When zinc-blende HgTe is calculated with PBE+D4 (remark: doubtful), the longitudinal acoustic velocity (polycrystalline average) is 2.622 km/s, the transverse elastic wave velocity in the polycrystal is 1.108 km/s and the Debye temperature (elastic) is 113.3 K. Experiment gives it a longitudinal speed of sound of 2.76 km/s (298 K) and a Debye temperature of 141 K (sphalerite).

We ran PBE+D3(BJ) on a sheet of PdTa2S3Se3 (Cm) (2 layers) and found that its electronic density of states near the Fermi level (within about 0.2 eV) is 0.148 states/eV per atom.

We ran PBE+D3(BJ) on the (010) surface of Al5GaSb6 (Cm) (6.6 Å film) (remark: doubtful: the gap is so narrow that the bands may be crossed or inverted) and found that its theoretical minimum direct band gap is 0.288 eV.

We ran HSE06@PBE on the (11-20) surface plane of PbSiC2 (P3m1) (thickness t = 6.8 Å) and found that its ionization potential is 5.19 eV.

When the (11-20) surface plane of LiCuPb (P6_3/mmc) (thickness t = 7.0 Å) is calculated with DFT (r2SCAN), the work function Φ is 4.13 eV.

We ran DFT-PBE on the (001) surface plane of Ag2Cd (Immm) (thickness t = 9.0 Å) and found that its mean nearest-neighbour distance is 2.888 angstrom, its separation of the film's two opposite outermost atomic planes is 7.267 angstrom and its shortest interatomic distance is 2.882 angstrom.

We ran MACE-MPA-0 (machine-learned potential) on a neutral single vacancy in face-centered cubic K (27-atom cell, μi = μi(pure element)) and found that its formation energy E_f is 0.21 eV. In the lab, K (bcc, Im-3m) shows a vacancy formation energy of 0.34 eV.

When N substituting for O (site 2 of 5) in Mg2Zn3O5 (R3m) (1 in 15) is calculated with DFT-PBE (remark: doubtful: the moment doesn't fit the electron count, so bands are partly filled on this k-mesh), the theoretical largest gap near EF is 0.960 eV and the theoretical HOMO-LUMO gap is 0.000 eV. In the lab, Zn0.6Mg0.4O (alloy, wurtzite, P63mc) shows an optical gap of 4.35 eV (film, 298 K, direct-gap plot, excitonic edge, barrier layer, optical transmittance).